Computed values

## UCoAl(10$\bar{1}$0) surface (space group P$\bar{6}$2m), 22.3 Å thick
DFT (PBEsol) results
remark: doubtful
net magnetization: 0.37 μ_B/atom

## SrPd$_2$Ga(10$\bar{1}$0) surface (space group P6$_3$/mmc), 7.5 Å thick
r2SCAN meta-GGA results
average nearest-neighbor distance: 2.678 angstrom
height difference between the highest and lowest nuclei in the film: 6.224 angstrom
minimum atomic pair distance r$_{min}$: 2.532 angstrom

## NbMo3S7Se (space group Cm), neutral S vacancy (site 2 of 7), 24-atom cell
r2SCAN+D3(BJ) results
D(E) averaged from about 0.4 eV below to about 0.4 eV above E$_F$: 0.329 states/eV per atom

## MgPt$_3$(1 1 1) surface (space group Pm$\bar{3}$m), 4.5 Å thick
SCAN+rVV10 results
WF: 4.98 eV

## WPd8 (space group I4/mmm)
DFT (PBEsol) results
volume per atom: 14.6 Å3/atom

## monoclinic Ga3TeSeS (space group Cm, #8), two-dimensional crystal, number of layers: 1
rVV10 results
heat of formation: -0.45 eV per atom

## ordered Mg$_{0.375}$Hg$_{0.125}$Zn$_{0.5}$Te (space group P3m1), substitutional Cu on the Zn site (site 1 of 4), 1 out of 12
r2SCAN meta-GGA results
substitution energy: 1.49 eV

## MnAl$_3$ (space group P4$_2$/mnm)
HSE06 hybrid DFT results
largest atomic spin magnetic moment: 1.489 μB

## CaAu$_6$Zn$_6$ (space group P6/mmm), neutral Zn vacancy, 39 atoms per supercell
DFT (PBEsol) results
average displacement of first-nearest-neighbor atoms away from the defect site: -0.063 angstrom
maximum host-atom displacement: 0.156 angstrom

## Ba$_2$NiCu(11$\bar{2}$0) surface (space group R3m), 6.4 Å thick
r2SCAN meta-GGA results
average nearest-neighbor distance: 2.739 angstrom
height difference between the highest and lowest nuclei in the film: 4.487 angstrom
minimum atomic pair distance r$_{min}$: 2.308 angstrom

## Co$_2$WSi$_2$(1 0 0) surface (space group I4/mmm), 7.0 Å thick
HSE06 hybrid DFT results
remark: doubtful: it includes the strain energy of another functional's geometry
E$_{surf}$: 2.62 J m-2

## Sr$_2$ZnIn$_2$ (space group C2/m), substitutional Mg on the Zn site, 1 out of 6
r2SCAN meta-GGA results
D(E) averaged from about 0.4 eV below to about 0.4 eV above E$_F$: 0.632 states/eV per atom